Computed values

Task: estimate the r²SCAN result for D019 Al3Y(0001) with one adsorbed F atom per cell (cell cross-section parallel to the surface: 137 Å²).
Answer: mean Al-F bond length between added atoms and substrate 1.80 Å and mean Y-F bond length between added atoms and substrate 2.26 Å

Q: What does r²SCAN give for face-centred cubic aluminum (100) surface carrying one fluorine adatom per surface cell (cell cross-section parallel to the surface: 128 Å²)?
A: The mean Al-F bond length between added atoms and substrate is 1.86 Å.

Q: What does r²SCAN give for atomic fluorine on the aluminum-terminated (100) facet of RuAl in the CsCl structure (one adatom per cell) (cell cross-section parallel to the surface: 142 Å²)?
A: The mean Al-F bond length between added atoms and substrate is 1.70 Å.

Q: What does r²SCAN give for CsCl-type NiAl(110) with 7.5 F atoms per nm², deposited at random and annealed (mean of 2 samples, 93 Å² surface cell)?
A: The mean Al-F bond length between added atoms and substrate is 1.81 Å and the mean Ni-F bond length between added atoms and substrate is 2.11 Å.